First-principles data

compound	system	theory	remark	Zr 3d5/2 core-level binding energy (CLBE, from the surface's pre-adsorption vacuum level, aligned to one measured peak) [eV]
ZrO2(-111) (monoclinic, hydroxylated, bridging OH at 4.5 nm⁻²)	surface Zr atom (bonded to 6 O, and to Cl of the adsorbate; 1.5 Å below the adsorbate-free surface's top heavy atom; one of 2 alike) beside intact adsorbed TiCl4, surface concentration Γ = 0.75 nm⁻²	HSE06 ΔSCF on r2SCAN+rVV10 geometries	its lab check passed, but had no case like this; its calibration, in a metal, may not carry over; a bond of the surface opens; less sure for a transition metal in a compound	186.28